crystal	symmetry	case	method	remark	formation enthalpy [eV]
tetragonal AlAg2CaS4	#121	neutral missing silver atom, 32-atom supercell, elemental reference states	rMS-RPBEl	doubtful: it includes the strain energy of another functional's geometry	0.31